Simulation summary

We ran DFT (r2SCAN) on Fe3GaAl2 (P4/mmm) (remark: doubtful: it relaxed to a cell whose proportions differ from the given one's by over 8%) and found that its formation energy from the elements is -0.09 eV per atom. We ran DFT (PBEsol) on CoRuAg14 (Cmmm) and found that its formation energy from the elements is 0.22 eV per atom. We ran DFT (r2SCAN) on Cu2Se (Cmcm) and found that its incompressibility is 48 GPa. We ran HSE06+D3 on C4H9NO4Se (Pc) (at 1 GPa) and found that its average volume per atom is 9.3 Å³/atom.